Calculated properties

the gas-phase dissociative ionization e⁻ + ScPhCl2 → ScPhCl⁺ + Cl + 2 e⁻ by PBE0-D3(BJ)//ωB97X-D3(BJ) (remark: not checked against measurements) → thermochemical threshold energy at 0 K 11.29 eV
the gas-phase dissociative electron attachment e⁻ + Al(NMe2)3 → Al(NMe2)2⁻ + NMe2 by CCSD(T)//ωB97X-D3(BJ) (remark: not checked against measurements) → thermochemical threshold energy at 0 K 2.80 eV